First-principles data

When Sr3Zn11 [#71] is calculated with MACE-MPA-0 (machine-learned potential), the ΔEf is -0.21 eV per atom.
When P substituting for O in AsOF [P21/c] (12.5% P) is calculated with mBJ, the calculated energy separation between the highest filled and lowest empty states is 3.271 eV.
When the (110) Rh4PtAl5 surface [#123] (8.3 Å film) is calculated with HISS (remark: doubtful: it includes the strain energy of another functional's geometry), the surface energy γ is 1.97 J/m2.
When the (0001) Pd2TeSe6 surface [#162] (4.8 Å film) is calculated with DFT (PBEsol), the IP is 5.27 eV.
We ran DFT (PBEsol) on Ge substituting for Al in RuFeAl2 [Fm-3m] (1 in 16) and found that its N(E) within ~0.4 eV of EF is 0.992 states/eV per atom, its spin polarization around the Fermi energy is -53.02 %, its net magnetic moment of the simulation cell (spin only) is 8.481 Bohr magnetons and its largest local magnetic moment (spin contribution) is 1.284 Bohr magnetons.
When the (010) surface of Y5HfN6 [C2/m] (15.2 Å film) is calculated with hybrid DFT (HSE06), the calculated bandgap is 0.00 eV.
We ran rev-vdW-DF2 on Sb substituting for Mo (site 2 of 2) in TaMo2ReSe8 [Pmm2] (1 in 4) and found that its N(E) within ~0.4 eV of EF is 0.376 states/eV per atom, its net magnetic moment of the simulation cell (spin only) is 0.001 Bohr magnetons and its largest local magnetic moment (spin contribution) is 0.001 Bohr magnetons.
We ran mBEEF on Zn2PBr [#122] and found that its CBM effective mass is 0.21 m₀.
When a vanadium substitutional on W in WTi3C4 [#139] (1 in 4) is calculated with hybrid DFT (HSE06) (remark: doubtful: it includes the strain energy of another functional's geometry), the substitutional energy is -0.65 eV.
We ran hybrid DFT (HSE06) on a Mn substitutional on Ge (site 2 of 2) in Ge3N4 (germanium nitride) [#159] (1 in 12) and found that its substitutional energy is 1.80 eV.
When the (101) MnFe2Al3 surface [#123] (8.1 Å film) is calculated with DFT (PBEsol) (remark: doubtful), the total magnetic moment per atom is 0.74 μB/atom.
When Cr2Al3 [#213] is calculated with HSE12s, the calculated bandgap is 0.00 eV.
We ran r2SCAN+D3(BJ)-ATM on the (11-20) surface of SrBeSbH [P3m1] (16.8 Å film) and found that its surface energy γ is 0.90 J/m2.
When a Pt substitutional on Mg in MgCu2SiS4 [#31] (1 in 4) is calculated with DFT (r2SCAN), the unit-cell parameter a is 7.547 angstrom, the b lattice parameter is 6.299 angstrom, the unit cell dimension c is 6.190 angstrom, the ⟨dNN⟩ (dopant site, 4-fold coordination) is 2.387 angstrom and the volume change per atom is -0.933 %.
When the (11-20) MoAlN2 surface [#156] (6.0 Å film) is calculated with hybrid DFT (HSE06) (remark: doubtful: it includes the strain energy of another functional's geometry), the surface energy γ is 0.95 J/m2.
We ran PET-OMAD-S (machine-learned potential) on MgBeHg6S8 [#216] and found that its incompressibility is 61 GPa.